First-principles data

a-InGaO (In:Ga = 3:1), H atom (of a hydroxyl; nearest O at 0.977 and 1.93 Å; its O has In at 2.19 Å (which has 6 O), In at 2.26 Å (7 O), In at 2.26 Å (5 O)) at interstitial H (charge -1; as a hydroxyl; nearest metals In at 2.4 Å, Ga at 2.6 Å, In at 2.6 Å, In at 2.7 Å and In at 2.8 Å); HSE06 on r2SCAN geometries (remark: such values missed their lab check, which had only other elements; a learned potential made the glass; it may ionize in a larger cell; metals trap two of the electrons, and in HSE06 such forms are almost never as stable as charge +1); C_Q (e²qQ/h) of ²H 0.260 MHz; EFG tensor asymmetry 0.04
polar orthorhombic (Pca21) HfO2 with Sc on 12.5% of the cation sites and compensating vacancies on 3.12% of the O sites, clamped to the polar phase's (001) plane at -2% biaxial strain, in its own lowest orientation, one quasi-random Hf28Sc4O62 cell; DFT-LDA (remark: not checked against measurements); energy difference from the polar Pca2_1 film, E − E_film(Pca2_1) -24.8 meV per formula unit
gaseous pyrazole; G0W0@ωB97X-D3(BJ)//ωB97X-D3(BJ); binding energy of occupied level 1, counted from the highest, with levels of like energy grouped 9.5 eV; binding energy of occupied level 2, counted from the highest, with levels of like energy grouped 9.8 eV; binding energy of occupied level 3, counted from the highest, with levels of like energy grouped 11.0 eV; binding energy of occupied level 4, counted from the highest, with levels of like energy grouped 14.1 eV; binding energy of occupied level 5, counted from the highest, with levels of like energy grouped 14.9 eV; binding energy of occupied level 6, counted from the highest, with levels of like energy grouped 15.0 eV
SiH4* + Br* → SiH3* + HBr* at the Si-terminated (110) facet of Mo3Si with 7.4 Br per nm² already preadsorbed, simulation cell of 1.35 nm² in the surface plane; harmonic transition-state theory on rev-vdW-DF2 (remark: this method missed its lab check on clean surfaces' barriers; the barrier may be too high, as the path starts above the reactants' lowest state; the layer rearranges into a higher form than its reference, and a lower one may exist; only an estimate, as no saddle converged); log10 of the forward rate constant in s⁻¹ at 200 °C, per site at unit coverages -23.0; log10 of the forward rate constant in s⁻¹ at 300 °C, per site at unit coverages -17.2; log10 of the forward rate constant in s⁻¹ at 400 °C, per site at unit coverages -13.0